Calculated properties

GGA-PBEsol predicts that Ge5Si3 (Pmm2) has a calculated bandgap energy of 0.4 eV.
LDA (VWN) gives ScInN2 (R-3m) a calculated bandgap energy of 1.8 eV.
HSE06@PBE predicts that LiNbO3 (C2/m) (+2% (001) biaxial strain) has a calculated bandgap energy of 5.5 eV. Measurements on unstrained LiNbO3 (R3c) find an optical gap of 3.78 eV (single crystal, indirect, non-reduced crystal, optical absorption).
rev-vdW-DF2 gives CoNbSe4 (P-6m2) (biaxially strained by -1.5% in the (0001) plane, cell otherwise fixed) a calculated bandgap energy of 0.0 eV.